First-principles data

A surface Ni atom (bonded to 4 Si, and to C of the adsorbate; 0.1 Å below the adsorbate-free surface's top heavy atom) beside intact adsorbed CF on clean (010) face of orthorhombic NiSi (Pnma, shortest axis b) (adsorbed at an areal density of 0.89/nm²) was studied in r2SCAN ΔSCF on r2SCAN+rVV10 geometries (remark: its lab check passed, but had no case like this; the thin slab distorts; the surface is metastable, as it has a lower form; its calibration, in a metal, may not carry over; a bond of the surface opens), where its nickel 2p3/2 electron binding energy below the Fermi level after calibration against a single experimental peak equals 853.06 eV.